formula & space group & theory & remark & calculated band gap [eV] \\
\hline
rhombohedral BiCa$_2$IrO$_6$ & R-3, rhombohedral & DFT-HSE06 & doubtful: the run may have ended in a false, metastable or unconverged electronic or spin state & 0.44 \\